ZrFe2CP in Cmcm
functional: r2SCAN meta-GGA
mean energy of the filled phosphorus 3p states measured from the Fermi level: -5.53 eV

Co2RuTa4Se12 in C2/m
functional: r2SCAN+rVV10
mean energy of the filled selenium 4p states measured from the Fermi level: -3.49 eV